Calculated properties

Calculations on rs-MgO (16-f.u. supercell, 4 Mg replaced with Be) (one quasi-random cell, (001) film clamped to the lattice of NbN, space group P1, pseudocubic axes a ≤ b, single domain at 0 K and fixed strain) with r2SCAN+rVV10 with PBEsol's Born charges and ε∞ (remark: not checked against measurements; the rock-salt cell is far from its ideal form; the film keeps a shear from its dopants' order; r2SCAN+rVV10 missed a lab check of how strain shifts anatase's soft mode; r2SCAN+rVV10 misses the rise in permittivity seen in real (Be,Mg)O films) yield an out-of-plane ΔP at 1 MV/cm (softer polarity) of 0.61 μC/cm² and an ESD (1 MV/cm, field normal to film, softer sense) of 0.31 J/cm³.